{"compound": "Si(100)-(2×1), with one Cl on each dimer atom", "system": "etch step (*Si)2(*SiCl)GeCl + HCl(g) → (*Si)(*SiCl)GeCl2 + *SiH (HCl breaking the Ge-Si back bond; Ge in place of the reacting Si atom), 1.18 nm² cell", "method": "r²SCAN+rVV10", "remark": "not checked against measurements", "pre-reaction adsorption energy, negative for a bound state [eV]": -0.18, "reaction energy relative to the separated reactants [eV]": 0.42}
{"compound": "Si0.5Ge0.5(100), with OH on each dimer's Si and H on its Ge, on alternate sides of the row", "system": "etch step (*Ge)(*GeH)(*Si)Si(OH) + HBr(g) → (*Ge)(*GeH)SiBr(OH) + *SiH (HBr breaking the Si-Si back bond), at the Si that starts bonded to O at 1.66, Si at 2.36, Ge at 2.40 and Ge at 2.47 Å, whose 2.36 Å bond breaks, 1.22 nm² cell", "method": "r²SCAN+rVV10", "remark": "not checked against measurements; one random arrangement of the alloy", "pre-reaction adsorption energy (negative = favorable) [eV]": -0.46}
{"compound": "amorphous SiO2 with 4.1 OH per nm²", "system": "etch step (*O)3Si(OH) + SF4(g) → (*O)3SiF + SF3(OH)(g) (SF4 replacing OH), at a site where one Si atom starts bonded to O at 1.59, O at 1.61, O at 1.64, O at 1.65 Å, 1.45 nm² cell", "method": "RPBE//r²SCAN+rVV10", "remark": "not checked against measurements; one patch of a glass that a learned potential made; one site of one small amorphous model; the surface is metastable, as it has a lower form", "pre-reaction adsorption energy, negative for a bound state [eV]": -0.04, "ΔE_rxn (separated reactants → separated products) [eV]": -0.43, "energy of reaction at the most favorable site found, from isolated reactants to desorbed products [eV]": -0.58, "energy of the adsorbed products relative to the separated reactants, before desorption [eV]": 0.01}
{"compound": "β-Si3N4(0001) slab covered with 6.0 F/nm² and 6.0 NH/nm²", "system": "etch step (*N)2(*NH)SiF + HF(g) → (*N)2SiF2···*NH2 (HF adding across the Si-N back bond (to *NH)), 1.50 nm² cell", "method": "rev-vdW-DF2//r²SCAN+rVV10", "remark": "not checked against measurements", "pre-reaction adsorption energy (negative = favorable) [eV]": -0.19, "product energy relative to the separated reactants [eV]": 0.23}